1. Zn$_{8}$S$_{5}$Se$_{3}$ (space group #156): PET-MAD-S 1.6 (machine-learned potential) (remark: without LO-TO splitting) highest optical phonon frequency at Γ 336 cm⁻¹
2. GaAlS$_{3}$ (space group #155): LDA (remark: without LO-TO splitting) highest optical phonon frequency at Γ 404 cm⁻¹
3. chalcopyrite silver aluminum selenide, (110) in-plane biaxial strain of +3%, no out-of-plane cell relaxation: PBE+D3(BJ) (remark: without LO-TO splitting) highest optical phonon frequency at Γ 340 cm⁻¹
4. Pb$_{2}$OF$_{5}$ (space group #12): LDA (remark: without LO-TO splitting) highest optical phonon frequency at Γ 643 cm⁻¹